Calculations on PtTi₂W (P4/mmm) with r2SCAN meta-GGA yield a perceptual lightness L* of 82, a CIE a* of 0.00, a b* of 6 and a chroma in the CIE L*a*b* colour space of 6. With r2SCAN meta-GGA, we obtain for ScRh2Ga (P4/mmm) a perceptual lightness L* of 76, a CIE a* of 3, a b* of -3 and a chroma in the CIE L*a*b* colour space of 4. Calculations on CaInSn (P2₁/c) with r2SCAN meta-GGA yield a perceptual lightness L* of 83, a CIE a* of -2, a b* of -2 and a chroma in the CIE L*a*b* colour space of 2. Calculations on Ag₂BiSn₂ (P4/mbm) with r2SCAN meta-GGA yield a perceptual lightness L* of 91, a CIE a* of 0.00, a b* of 2 and a chroma in the CIE L*a*b* colour space of 2.